GeSnS$_2$Se$_2$, two-dimensional crystal
functional: PBE
E$_{vac}$ − E$_{VBM}$: 5.93 eV